Computed values

When the Sb_5 cluster on a 1T-SnS2 monolayer (lowest-energy structure found, unreacted with the surface) is calculated with GGA-PBEsol (remark: the same calculation in r2SCAN+rVV10 missed its lab check; a cluster changed between flat and heaped in this method), the binding energy per atom against isolated adatoms (positive if bound) is 1.13 eV, the energy to detach one atom as an isolated adatom is 1.13 eV, the binding energy per atom against free atoms (positive if bound) is 2.68 eV and the energy to split into adsorbed clusters of 3 and 2 atoms is 1.90 eV.

When decomposition of adsorbed CH3OH to adsorbed CH3 and adsorbed OH on Mo(321) with 6.3 preadsorbed Br atoms per nm² (supercell area of 1.11 nm²) is calculated with r2SCAN+rVV10//rev-vdW-DF2 (remark: the same calculation in rev-vdW-DF2 missed its lab check on clean surfaces' barriers; a structure isn't fully relaxed; the layer rearranges into a higher form than its reference, and a lower one may exist; a lower path, on which other bonds change too, may exist), the activation barrier from the adsorbed reactant is 0.89 eV, the reverse activation barrier from the separately adsorbed products is 2.53 eV and the energy of the transition state less that on the clean surface, both relative to the gas is 0.37 eV.

When CH3CH2I* → CH3CHI* + H* on Ir(111) already carrying 7.8 × 10¹⁴ CO/cm² (supercell area of 1.03 nm²) is calculated with harmonic transition-state theory on r2SCAN+rVV10//rev-vdW-DF2 (remark: the same calculation in rev-vdW-DF2 missed its lab check on clean surfaces' barriers; the layer rearranges into a higher form than its reference, and a lower one may exist; the barrier may be too high, as the path starts above the reactants' lowest state), the log10 of the forward rate constant in s⁻¹ (200 °C) is -2.2, the log10 of the forward rate constant in s⁻¹ (300 °C) is 0.4 and the log10 of the forward rate constant in s⁻¹ (400 °C) is 2.2.

We ran PBEsol on HSE06 geometries on Ca on Al's site next to a vacancy of O in alpha-Al2O3 (space group R-3c) (charge +2, spin 1/2, about C1 symmetry, nucleus: Al with 6 O at 1.83 to 1.97 Å, 1.89 Å from the atom with the most spin) (remark: the isotropic part lacks core polarization) and found that its isotropic ²⁷Al hyperfine coupling a is -17.4 MHz and its axial ²⁷Al hyperfine coupling b (A∥ = a + 2b) is 0.55 MHz.

We ran RPBE on boundary diffusion of Y in hcp Ru along the (10-12)[1-210] symmetric tilt boundary (remark: the same calculation in r2SCAN missed its lab check) and found that its energy of the substitutional Y above the most stable state of Y there is 0.00 eV and its energy of the pair of substitutional Y and a vacancy on Ru sites above the most stable state of Y there is 0.86 eV.

We ran HISS on interstitial H near the interface of nitrided SiO2 on Si(110) (depth 0.5 Å in amorphous SiO2 measured from interface 1, 1 N bonds in the +1 charge state, 1 Si bonds in the -1 charge state, E_F at VBM(Si), chemical potential from isolated H2) (remark: one site in one model; not checked against measurements) and found that its formation energy (charge +1) is -0.60 eV and its formation energy (charge -1) is 2.50 eV.

When an added S atom (bonded to 2 Al at 2.21 to 2.43 Å and 2 In at 2.46 to 2.47 Å; 0.3 Å into the amorphous Al2O3 from the interface) at an O vacancy with added S (charge 0; 0.3 Å into the amorphous Al2O3 from the interface) in a stack of Al2O3 on InGaZnO4 (both amorphous) is calculated with HSE06 (remark: one small model of the interface; includes a wider rearrangement of the stack), the intrinsic-atomic-orbital (IAO) charge of S (ground state) is -0.33 e.

When adsorbed Al(CH3)2F on the Al-terminated ZrAl3(110) slab in the D0₂₃ structure is calculated with detailed balance with unit sticking on optB88-vdW//rev-vdW-DF2 (remark: the same calculation in rev-vdW-DF2 missed its lab check on binding energies; some starts fell apart, so it may be short-lived), the log10 of the desorption rate constant in s⁻¹ (200 °C) is 2.8, the log10 of the desorption rate constant in s⁻¹ (300 °C) is 5.4 and the log10 of the desorption rate constant in s⁻¹ (400 °C) is 7.2.

When an O atom (bonded to 1 Ga and 2 Zn; 3.09 Å from the defect) at two interstitial H from a split H2 (charge 0; as one H on metal and a hydroxyl; the metals nearest to either H are Zn at 1.6 Å, Ga at 2.5 Å, Zn at 2.5 Å, Ga at 3.2 Å and In at 3.7 Å) in low-density amorphous structure of InGaZnO4 at 4.75 grams per cubic centimetre is calculated with HSE06 on r2SCAN geometries (remark: such values missed their lab check; a learned potential made the glass), the quadrupole coupling C_Q of ¹⁷O is 4.85 MHz.

When a shorted capacitor of tetragonal (P42/nmc) HfO2 (100) between RuAl(110) electrodes (8 cation planes thick, clamped to the polar phase's lattice, pseudocubic indices, fourfold axis in the plane along the polar phase's long axis, CsCl-type RuAl strained to fit the film, abrupt single-domain model) is calculated with spin-polarized r2SCAN+rVV10 on geometries relaxed without spin (remark: not checked against measurements; the film's middle turned polar), the energy relative to the same capacitor with a polar film is 23 meV per formula unit.

We ran r2SCAN+rVV10 on Zn_6 cluster supported on a MoSe2 monolayer (lowest-energy structure found, unreacted with the surface) (remark: this method missed its lab check; a larger cell may hold a lower, longer shape) and found that its binding energy per atom against isolated adatoms (positive if bound) is 0.42 eV, its energy to detach one atom as an isolated adatom is 0.77 eV, its energy per atom relative to the bulk metal is 1.07 eV, its binding energy per atom against free atoms (positive if bound) is 0.62 eV, its energy to split into adsorbed clusters of 4 and 2 atoms is 1.02 eV and its energy to split into adsorbed clusters of 3 and 3 atoms is 0.90 eV.

When Ag_i in cubic lanthanum oxide is calculated with DD-RSH-CAM (remark: a lower state may be missing; the carriers may be the host's own; less sure for a partly filled d or f shell; r2SCAN misplaces the host's 4f levels; a charge may not be stable; the host's gap may be too wide; this method missed its lab check), the transition level above valence band (+3/+2) is 1.34 eV, the transition level below conduction band (+3/+2) is 4.87 eV, the transition level above valence band (+2/+1) is 1.50 eV and the transition level below conduction band (+2/+1) is 4.71 eV.

We ran HSE06 ΔSCF on r2SCAN+rVV10 geometries on a C atom (in C5H7O2; bonded to 3 H and C; one of 2 alike) of reacted acetylacetone (enol) (split into C5H7O2 (on Ti) and H (on O)) on clean rutile-TiO2(110) slab (adsorption density 0.87 nm⁻²) (remark: other products may be lower) and found that its core-level C 1s binding energy (from the vacuum level of the adsorbate-free surface, calibrated to one measured line) is 290.92 eV.

We ran DD-PBE0 + transition-state theory with r2SCAN prefactors on oxygen vacancy in amorphous Ga–Zn–O (Ga:Zn = 1:5) (independent structural model 6 with 150 atoms) (remark: a learned potential made the glass; not checked against measurements; corrected for the glass's own relaxation) and found that its log10 of the defect's diffusivity in cm²/s (charge +2, at 100 °C) is -21.9, its log10 of the defect's diffusivity in cm²/s (charge +2, at 200 °C) is -17.1, its log10 of the defect's diffusivity in cm²/s (charge +2, at 300 °C) is -13.9 and its log10 of the defect's diffusivity in cm²/s (charge +2, at 400 °C) is -11.8.

When Os_Mg in rock-salt magnesium oxide (charge +1, spin 1/2, about D4h symmetry, nucleus: O with 6 Mg at 2.07 to 2.11 Å, 4.69 Å from the atom with the most spin, mean of 8 alike) is calculated with HSE06, the isotropic ¹⁷O hyperfine coupling a is -0.54 MHz, the axial ¹⁷O hyperfine coupling b (A∥ = a + 2b) is -0.26 MHz, the quadrupole coupling eQVzz/h of ¹⁷O is -0.12 MHz, the net spin on the atom (in its Voronoi cell) is 0.001 electrons and the net p spin on the atom (in its PAW sphere) is 0.001 electrons.

We ran PBE0-D3(BJ)/SMD//B3LYP-D4 on Ga–O bond cleavage in Ga(OH)2(H2O)-OGa(OH)2(H2O) (a cluster model of Ga2O3) by H2SO4 in aqueous solution (explicit solvation by 3 extra waters, 1 molar etchant in preassociated form, bond from metal to entering group formed first) (remark: this method missed its lab check; includes the metal's uptake of water; the metal may hold too few waters; forms with a further bridge, which can be much lower, were left out) and found that its Gibbs energy of the reactant complex relative to the separated reactants (25 °C) is -51.6 kJ/mol, its Gibbs energy of the first transition state relative to the separated reactants (Ga-O forms, 25 °C) is -31.3 kJ/mol, its Gibbs energy of the second transition state relative to the separated reactants (Ga-O breaks and H transfer, 25 °C) is -10.2 kJ/mol and its Gibbs energy of the product complex relative to the separated reactants (25 °C) is -56.5 kJ/mol.

When the aqueous oxidation of the Si-Si bond of SiH(OSiH3)(SiH3)-SiH3 (a cluster model of silicon's native oxide) by ClO⁻ (one-step oxidation pathway at c_etchant = 1 M, model with 3 additional explicit H₂O) is calculated with LC-ωPBE-D3(BJ)/SMD//B3LYP-D4 (remark: this method missed its lab check), the Gibbs energy of the reactant complex relative to the separated reactants (25 °C) is 34.3 kJ/mol, the Gibbs energy of the transition state relative to the separated reactants (2 Si-O bonds form, Si-Si breaks and O-Cl breaks, 25 °C) is 51.8 kJ/mol and the Gibbs energy of the product complex relative to the separated reactants (25 °C) is -457.0 kJ/mol.

When an O atom (bonded to 4 Zn; 3.41 Å from the defect) (the higher in coupling of 2 such) at interstitial H (charge +1; as a hydroxyl; nearest metals Zn at 2.2 Å, Zn at 2.4 Å, Zn at 2.6 Å, Zn at 2.7 Å and In at 2.8 Å) in a-In-Zn-O (cation ratio In:Zn = 1:5) is calculated with LAK on r2SCAN geometries (remark: such values missed their lab check; a learned potential made the glass), the quadrupole coupling C_Q of ¹⁷O is 3.05 MHz.

When the SiH3-SiH3/HF2⁻ etch reaction (silicon cluster model, Si-Si bond breaking, aqueous) (explicit solvation by 2 further H2O, 1 mol dm⁻³ etchant, by an associative mechanism) is calculated with ωB97M-V/SMD//B3LYP-D4 (remark: this method missed its lab check), the Gibbs energy of the reactant complex relative to the separated reactants (25 °C) is 29.2 kJ/mol, the Gibbs energy of the first transition state relative to the separated reactants (Si-F forms, 25 °C) is 66.9 kJ/mol, the Gibbs energy of the first intermediate relative to the separated reactants (adduct, 25 °C) is 61.7 kJ/mol, the Gibbs energy of the second intermediate relative to the separated reactants (with the bond broken and a new group on the center, 25 °C) is 89.4 kJ/mol, the Gibbs energy of the third transition state relative to the separated reactants (Si-F forms and 3 H transfers, 25 °C) is 92.3 kJ/mol and the Gibbs energy of the product complex relative to the separated reactants (25 °C) is -85.3 kJ/mol.

We ran G0W0@ωB97X-D3(BJ)//ωB97X-D3(BJ) on gaseous La(NEtMe)2(OH) (name: bis(ethylmethylamido)(hydroxo)lanthanum) (remark: not checked against measurements) and found that its binding energy of occupied level 13 (counted from the highest, with levels of like energy grouped) is 15.5 eV, its binding energy of occupied level 14 (counted from the highest, with levels of like energy grouped) is 18.6 eV, its binding energy of occupied level 15 (counted from the highest, with levels of like energy grouped) is 20.9 eV, its binding energy of occupied level 16 (counted from the highest, with levels of like energy grouped) is 23.5 eV, its binding energy of occupied level 17 (counted from the highest, with levels of like energy grouped) is 24.3 eV and its binding energy of occupied level 18 (counted from the highest, with levels of like energy grouped) is 24.8 eV.

We ran HSE06 on a V_O-V_O pair in monoclinic hafnium oxide (space group P2_1/c, #14) (on O bonded to 4 Hf at 2.20 Å on average and O bonded to 3 Hf at 2.08 Å on average, magnetization 0 μB per cell at charge +2 and 1 μB per cell at charge +1, not the lowest-energy form at charge +2) (remark: the pair isn't bound at some charges; such barriers missed their lab check, and real ones can be far lower) and found that its classical capture barrier from the configuration-coordinate curves (electron capture at charge +2) is 0.54 eV and its Marcus capture barrier (electron capture at charge +2) is 0.49 eV.

We ran HSE06 on Fe_i in zinc-blende gallium arsenide (lowest-energy configuration for each charge state) and found that its lowest principal value of the elastic dipole (positive if it expands the crystal) (charge +1, Fermi level at the valence band top) is 3.6 eV, its middle principal value of the elastic dipole (positive if it expands the crystal) (charge +1, Fermi level at the valence band top) is 3.6 eV and its highest principal value of the elastic dipole (positive if it expands the crystal) (charge +1, Fermi level at the valence band top) is 4.8 eV.

When P on Al's site in MgAl2O4 spinel (space group Fd-3m) is calculated with r²SCAN, the distance from the P atom to its nearest neighbour, O (charge 0) is 1.71 Å and the displacement of the P atom from the lattice site (charge 0) is 0.19 Å.

We ran ωB97M-V//ωB97X-D3(BJ) on gaseous Ni(CH3CH(CH3)O)(acac) (acac: acetylacetonate) (remark: the singlet is spin-contaminated, so the true gap may be twice this) and found that its energy of the singlet relative to the triplet is 37.0 kJ/mol.